Computed values

Ba1 F1 Ge1 Si1 [#129] | r2SCAN+rVV10 | net spin moment: 0.0 Bohr magnetons per atom
matlockite (lead fluorochloride) | optB86b-vdW | net spin moment: 0.0 Bohr magnetons per atom
Cr1 K1 O6 Sb1 [#13] | r²SCAN | net spin moment: 0.0 Bohr magnetons per atom
Ba1 Be2 Pt3 [#191] | r²SCAN | net spin moment: 0.0 Bohr magnetons per atom
monoclinic LiYO2 [P21/c] | HSE | net spin moment: 0.0 Bohr magnetons per atom
permingeatite (Cu3SbSe4) | r2SCAN+rVV10 | net spin moment: 0.0 Bohr magnetons per atom
(AsI3)(PI3) [P3] | r2SCAN+rVV10 | net spin moment: 0.0 Bohr magnetons per atom
zirconium tetrabromide (ZrBr4) [#14] | r2SCAN+rVV10 | net spin moment: 0.0 Bohr magnetons per atom
F1 Ir1 Li2 [#166] | r²SCAN | net spin moment: 0.0 Bohr magnetons per atom
thallium antimony telluride (TlSbTe2) [#166] | r2SCAN+rVV10 | net spin moment: 0.0 Bohr magnetons per atom
Mg2ZnGa2 [P4/mbm] | r²SCAN | net spin moment: 0.0 Bohr magnetons per atom
monoclinic aluminium niobate [#12] | GGA-PBEsol | net spin moment: 0.0 Bohr magnetons per atom
InOI [Pmmn] | rev-vdW-DF2 | net spin moment: 0.0 Bohr magnetons per atom
B1 Cs1 Hg1 O3 [#198] | HSE | net spin moment: 0.0 Bohr magnetons per atom
Tm3W2O3S4Cl3 [P3] | vdW-DF-cx (remark: 4f moments left out) | net spin moment: 0.0 Bohr magnetons per atom
CaLaOs4Si4 [P4/mmm] | r2SCAN+rVV10 | net spin moment: 0.0 Bohr magnetons per atom
CeNiP [P63/mmc] | r²SCAN | net spin moment: 0.3 Bohr magnetons per atom
Au1 Ba1 [#221] | r²SCAN | net spin moment: 0.0 Bohr magnetons per atom
trilead diarsenate (Pb3(AsO4)2) [#166] | r2SCAN+rVV10 | net spin moment: 0.0 Bohr magnetons per atom
Al1 P3 Th4 [#221] | r²SCAN | net spin moment: 0.0 Bohr magnetons per atom
ThP2Se6 [P42/m] | r2SCAN+rVV10 | net spin moment: 0.0 Bohr magnetons per atom
H1 La1 Li1 Sb1 [#156] | r²SCAN | net spin moment: 0.0 Bohr magnetons per atom
tungsten digermanide (WGe2) [#62] | r²SCAN | net spin moment: 0.0 Bohr magnetons per atom
Ca1 H1 Pb1 Tl5 [#129] | r²SCAN | net spin moment: 0.0 Bohr magnetons per atom
K9Ca3Rh4Si4 [P4/nmm] | r²SCAN | net spin moment: 0.0 Bohr magnetons per atom
TlSb [Fm-3m] | GGA-PBEsol | net spin moment: 0.0 Bohr magnetons per atom
cesium hexafluorostannate (Cs2SnF6) [#225] | r²SCAN | net spin moment: 0.0 Bohr magnetons per atom
beryllium metaphosphate (BeP2O6) [#96] | r2SCAN+rVV10 | net spin moment: 0.0 Bohr magnetons per atom
Bi1 Te2 Y1 [#63] | vdW-DF-cx | net spin moment: 0.0 Bohr magnetons per atom
B2 O6 S1 [#72] | r2SCAN+rVV10 | net spin moment: 0.0 Bohr magnetons per atom
Co1 H4 Li4 [#87] | r2SCAN+rVV10 | net spin moment: 0.1 Bohr magnetons per atom
Al3 Cl1 Ge3 O12 Tl4 [#218] | r²SCAN | net spin moment: 0.0 Bohr magnetons per atom